| compound | space group | method | remark | hole effective mass m_h* harmonically averaged over directions [m_0] |
|---|---|---|---|---|
| AgBi3O4Br2 | Amm2, #38 | vdW-DF3-opt1 | doubtful | 3.599 |
| SrZrAs2O8 | C2/m, #12 | r2SCAN meta-GGA | doubtful | 4.569 |
| NaLiCO3 | P63/mmc, #194 | r2SCAN meta-GGA | doubtful | 1.877 |
| KClF2 | R-3m, #166 | HSEsol | doubtful | 3.525 |